compound; space group; functional; volume [Å³ per atom]
NiTl3F5; Pmm2, orthorhombic; r2SCAN+U; 17